AgAlGaS3Br (Cm), 1 + 1 superlattice by HSE06 → average distance between Ga and its 4 nearest neighbours 2.292 Å, average distance between Al and its 4 nearest neighbours 2.281 Å
orthorhombic AlGaTe3 (Imm2), 1 + 1 superlattice by HSE06 → average distance between Ga and its 4 nearest neighbours 2.649 Å
triclinic AlBeGaTe4 (P1), 2 + 2 superlattice by HSE06 → average distance between Ga and its 4 nearest neighbours 2.640 Å
monoclinic CsGaKPb2Tl (Pm), 2 + 2 superlattice by r2SCAN → average distance between Ga and its 4 nearest neighbours 2.996 Å, average distance between Tl and its 4 nearest neighbours 3.142 Å